Simulation summary

| Crystal | Symmetry | Case | Method | Remark | Result |
|---|---|---|---|---|---|
| In3Ga2Al2P7 | I-4m2 | - | vdW-DF3-opt1 | - | volume per atom 22.5 A^3/atom |
| SnPbGe3Si3 | Pm | - | PET-OMAD-S (machine-learned potential) | - | Hill-averaged shear modulus G_H 29.67 GPa; E_VRH 76.39 GPa; Γ-point frequency of the computational cell's topmost phonon branch 379.3 1/cm; E_mix (ref. Sn2Ge3Si3 and Pb2Ge3Si3, both Pm) -3.282 meV/atom; ν_H 0.287; v_L (polycrystal) 4.344 km/s |
| CaMnSi2O6 | R-3 | -3% uniaxial strain along [11-20] | r2SCAN meta-GGA | without LO-TO splitting | highest-frequency Γ mode without LO–TO splitting 1091 1/cm |
| Mg2Pb5Se2Te5 | R3m | - | r2SCAN meta-GGA | doubtful: the gap is so narrow that the bands may be inverted | electron effective mass 0.63 m_e |